## interstitial H in amorphous InGaZnO4 of low density (5.24 g/cm³)
HSE06 results
remark: a learned potential made the glass; not checked against measurements; in r2SCAN it would probably ionise first at some sites
standard deviation over sites of the lowest single-hop barrier (charge -1, H moves among the metals): 0.25 eV